{"formula": "Rb2KAlCl6", "sg": "Fm-3m, cubic", "xc": "r2SCAN+rVV10", "formation energy per atom [eV atom⁻¹]": -2.2}
{"formula": "Na3AlTa2O8", "sg": "Pmc21, orthorhombic", "xc": "DFT (r2SCAN)", "formation energy per atom [eV atom⁻¹]": -2.9}
{"formula": "hexagonal boron nitride", "xc": "optB86b-vdW", "formation energy per atom [eV atom⁻¹]": -1.4, "experiment": "formation enthalpy -254.4 kJ/mol, or -1.318 eV/atom (hexagonal, 298 K)"}
{"formula": "BaCu2GeSe4", "sg": "I222, orthorhombic", "xc": "DFT (r2SCAN)", "formation energy per atom [eV atom⁻¹]": -0.8}
{"formula": "ScPtZnGa", "sg": "F-43m", "xc": "DFT (r2SCAN)", "formation energy per atom [eV atom⁻¹]": -0.7}
{"formula": "K4Br3Cl", "sg": "Pm-3m, cubic", "xc": "r2SCAN+rVV10", "formation energy per atom [eV atom⁻¹]": -2.0}
{"formula": "LaAuO2", "sg": "P63/mmc, hexagonal", "xc": "DFT (r2SCAN)", "formation energy per atom [eV atom⁻¹]": -2.4}
{"formula": "BiAuO2", "sg": "C2/m, monoclinic", "xc": "DFT (r2SCAN)", "formation energy per atom [eV atom⁻¹]": -0.8}